Computed values

optB88-vdW//rev-vdW-DF2 run on Rh(cod)(Cp)* → Rh(cyclo[CH2CH2CHCHCH2CHCHCH])(Cp)* + H* on Rh(100), cod: 1,5-cyclooctadiene (remark: this method puts whole depositions too far uphill; an adsorbate's ring lies on the surface, and has nearly left its metal) finished: energy change of the surface reaction, each species adsorbed on its own = -1.56 eV